magnesium titanium chloride MgTiCl₆ (R3)
functional: G₀W₀@r2SCAN
calculated G₀W₀ quasiparticle gap to which the spectrum is aligned: 4.44 eV
one-shot GW band gap: 4.44 eV

Na2(BF4)(BH4) (P1), gap: G0W0, wavelength: 157, thickness: 500
functional: G₀W₀@r2SCAN
calculated G₀W₀ quasiparticle gap to which the spectrum is aligned: 10.73 eV

B1 Ga1 Hg1 Se4 (Pc), gap: G0W0, wavelength: 589, thickness: 500
functional: G₀W₀@r2SCAN
calculated G₀W₀ quasiparticle gap to which the spectrum is aligned: 2.39 eV

barium titanium tin oxide Ba₂TiSnO₆ (R-3m)
functional: G₀W₀@r2SCAN
calculated G₀W₀ quasiparticle gap to which the spectrum is aligned: 4.31 eV
one-shot GW band gap: 4.31 eV

sodium mercury tin fluoride Na₃Hg₆Sn₄F₂₃ (P1), gap: G0W0, wavelength: 589, thickness: 500
functional: G₀W₀@r2SCAN
calculated G₀W₀ quasiparticle gap to which the spectrum is aligned: 4.48 eV

Cl2 Cs2 I2 Mg1 (I4/mmm)
functional: G₀W₀@r2SCAN
calculated G₀W₀ quasiparticle gap to which the spectrum is aligned: 6.14 eV
one-shot GW band gap: 6.14 eV